Calculated properties

According to r2SCAN ΔSCF on r2SCAN+rVV10 geometries, a surface Pd atom (bonded to 9 Pd, and to 2 C of the adsorbate; 0.1 Å above the adsorbate-free surface's top heavy atom; one of 2 alike) beside intact adsorbed aniline on adsorbate-free Pd(111) (coverage 0.95 per nm²) (remark: its lab check passed, but had no case like this) has a core-level Pd 3d5/2 binding energy (from the Fermi level, calibrated to one measured line) of 335.72 eV, a core-level Pd 3d5/2 binding-energy shift (relative to the substrate's own line) of 0.63 eV, an initial-state part of the Pd 3d5/2 shift (relative to the substrate's own line) of 0.32 eV and a final-state (screening) part of the Pd 3d5/2 shift (relative to the substrate's own line) of 0.31 eV.